Within optB88-vdW//rev-vdW-DF2, the reaction NH* + O* → OH* + N* on Co/Si-terminated CoSi(100) (remark: the same calculation in rev-vdW-DF2 missed its lab check) is found to have a transition-state energy relative to the separately adsorbed reactants of 1.09 eV.
the reaction Al(CH3)3Cl* + Ir(CO)3* → Ir(CH3)(CO)3* + Al(CH3)2Cl* on Al/Ir-terminated IrAl(110) was studied in r2SCAN+rVV10//rev-vdW-DF2 (remark: the same calculation in rev-vdW-DF2 missed its lab check; only an estimate, as no saddle converged), where its transition-state energy relative to the separately adsorbed reactants equals 0.94 eV.
Al(CH3CH(CH2)CH3)3* + TiF4* → Al(CH3CH(CH2)CH3)3F* + TiF3* on the Al-terminated γ-TiAl(110) surface was studied in RPBE//rev-vdW-DF2 (remark: a lower path, on which other bonds change too, may exist; a much lower path may exist; further bonds break past the saddle), where its transition-state energy relative to the separately adsorbed reactants equals 2.13 eV.
Within rev-vdW-DF2, the reaction CH3N(CH3)CH2C(CH3)O* + O* → CH3N(CH3)CH2C(CH2)O* + OH* on Cu(111) (remark: this method missed its lab check; a lower minimum lies just before the saddle) is found to have a transition-state energy relative to the separately adsorbed reactants of 0.15 eV.
the reaction of adsorbed Ti(CH3CH(CH2)CH3)Br3 with adsorbed H to give adsorbed TiBr3 and CH3CH(CH3)CH3 on Al-terminated Al3Ti(110) was studied in rev-vdW-DF2 (remark: this method missed its lab check), where its transition-state energy relative to the separately adsorbed reactants equals 0.82 eV.
the reaction Ni(iPr-amd)2* + H* → Ni(iPr-amd)* + HiPr-amd* on Ni/Si-terminated NiSi(111) (HiPr-amd: N,N'-diisopropylacetamidine, iPr-amd: N,N'-diisopropylacetamidinate) was studied in r2SCAN+rVV10//rev-vdW-DF2 (remark: the same calculation in rev-vdW-DF2 missed its lab check; the path may rise further; the barrier may be far too high, as the path may not begin at the reactant's lowest pose; only an estimate, as no saddle converged), where its transition-state energy relative to the separately adsorbed reactants equals 1.72 eV.
the surface reaction CH2CC(ads) + O(ads) → CHCC(ads) + OH(ads) on Mo(110) was studied in rev-vdW-DF2 (remark: this method missed its lab check), where its transition-state energy relative to the separately adsorbed reactants equals 1.45 eV.
the surface reaction Ir(CH2CHCH2)2(ads) + O(ads) → Ir(CH2CHCH2)(CH2CHCH)(ads) + OH(ads) on Ir(211) was studied in optB88-vdW//rev-vdW-DF2 (remark: the same calculation in rev-vdW-DF2 missed its lab check), where its transition-state energy relative to the separately adsorbed reactants equals 1.52 eV.
Within RPBE//rev-vdW-DF2, the reaction Ru(dmpd)2* + O* → Ru(CH3C(CH)CHC(CH2)CH3)(dmpd)* + OH* on Ru(10-15) (dmpd: 2,4-dimethylpentadienyl) (remark: a much lower path may exist) is found to have a transition-state energy relative to the separately adsorbed reactants of 1.57 eV.
the surface reaction WHO2Cl(ads) + H(ads) → WO2Cl(ads) + H2(ads) on W(110) was studied in rev-vdW-DF2 (remark: this method missed its lab check; probably too high; only an estimate, as no saddle converged), where its transition-state energy relative to the separately adsorbed reactants equals 1.61 eV.
Within RPBE//rev-vdW-DF2, the surface reaction WCl6* + SiI3* ⟶ WCl5* + SiClI3* on the Si-terminated tetragonal WSi2(112) slab (remark: only an estimate, as no saddle converged; further bonds break past the saddle) is found to have a transition-state energy relative to the separately adsorbed reactants of 1.74 eV.
Within rev-vdW-DF2, the step in which adsorbed AlH(CH3)2Cl and adsorbed CoCl react to give adsorbed AlH(CH3)Cl and adsorbed Co(CH3)Cl on Al/Co-terminated CoAl(110) (remark: this method missed its lab check; the program warned about an electronic state; a lower minimum lies just before the saddle; only an estimate, as no saddle converged; further bonds break past the saddle) is found to have a transition-state energy relative to the separately adsorbed reactants of 0.67 eV.
Within RPBE//rev-vdW-DF2, the reaction NH3* + F* → NH2* + HF* on Al-terminated θ-CuAl2(001) is found to have a transition-state energy relative to the separately adsorbed reactants of 1.75 eV.
Within r2SCAN+rVV10//rev-vdW-DF2, the surface step RuO(OH)* + H* ⟶ RuO* + H2O* on RuAl(100) terminated by Al (remark: the same calculation in rev-vdW-DF2 missed its lab check; a lower path, on which other bonds change too, may exist; only an estimate, as no saddle converged) is found to have a transition-state energy relative to the separately adsorbed reactants of 1.31 eV.
Within rev-vdW-DF2, the reaction TiNCl* + H* → TiN* + HCl* on N/Ti-terminated TiN(100) (remark: this method missed its lab check; freeing the products takes more than this barrier; a lower minimum lies just before the saddle; only an estimate, as no saddle converged; a reactant or product has no intact minimum) is found to have a transition-state energy relative to the separately adsorbed reactants of 2.05 eV.
Within rev-vdW-DF2, the surface reaction CH2(ads) + O(ads) → CH(ads) + OH(ads) on Ni(111) (remark: this method missed its lab check) is found to have a transition-state energy relative to the separately adsorbed reactants of 1.18 eV.
Within RPBE//rev-vdW-DF2, the reaction AlH(CH3)2* + NiCl2* → AlH(CH3)2Cl* + NiCl* on Al/Ni-terminated NiAl(110) (remark: only an estimate, as no saddle converged; further bonds break past the saddle) is found to have a transition-state energy relative to the separately adsorbed reactants of 1.18 eV.
Within r2SCAN+rVV10//rev-vdW-DF2, the reaction Rh(hfac)* + O* → Rh* + CF3C(O)2CHC(CF3)O* on Rh(111) (hfac: hexafluoroacetylacetonate) (remark: the same calculation in rev-vdW-DF2 missed its lab check; the saddle is only one stage's, and another may be higher; DFT didn't follow the whole path; the slab's lower magnetic state isn't used) is found to have a transition-state energy relative to the separately adsorbed reactants of 1.60 eV.
Within rev-vdW-DF2, the reaction HI* + O* → OH* + I* on Al/Sc-terminated Al3Sc(111) (remark: this method missed its lab check) is found to have a transition-state energy relative to the separately adsorbed reactants of 0.17 eV.
the step in which adsorbed Al(CH3)3Cl and adsorbed Rh(CO)2 react to give adsorbed Al(CH3)2Cl and adsorbed Rh(CH3)(CO)2 on Al/Rh-terminated RhAl(110) was studied in r2SCAN+rVV10//rev-vdW-DF2 (remark: the same calculation in rev-vdW-DF2 missed its lab check; a pose with a barely broken bond is lower), where its transition-state energy relative to the separately adsorbed reactants equals 0.90 eV.
Within r2SCAN+rVV10//rev-vdW-DF2, NH3* + Cl* → NH2* + HCl* on the Mo/N-terminated β-Mo2N(001) surface (remark: the same calculation in rev-vdW-DF2 missed its lab check; the program warned about an electronic state; the top lies below the separated reactants or products) is found to have a transition-state energy relative to the separately adsorbed reactants of 1.78 eV.
Within RPBE//rev-vdW-DF2, the reaction of adsorbed MoBr with adsorbed H to give adsorbed Mo and adsorbed HBr on the Si-terminated (112) surface of tetragonal MoSi2 is found to have a transition-state energy relative to the separately adsorbed reactants of 2.68 eV.